Simulation summary

When the reaction AlH3(N(CH3)3)* → AlH3* + N(CH3)3* on Ru(0001) precovered with 2.5 acac per nm² (1.59 nm² cell, acac: acetylacetonate) is calculated with r²SCAN+rVV10//rev-vdW-DF2 (remark: the same calculation in rev-vdW-DF2 missed its lab check on clean surfaces' barriers; the barrier may be too high, as the path starts above the reactants' lowest state; only an estimate, as no saddle converged), the activation barrier relative to the adsorbed reactant is 2.38 eV and the TS energy vs. gas-phase reactant is -1.30 eV.